Simulation summary

[HSE06] BiSbTe₃ (No. 10), Clᵢ, chemically ordered alloy: closest chlorine–tellurium distance, charge state +1 = 2.68 Å, closest chlorine–bismuth distance, charge state -1 = 2.97 Å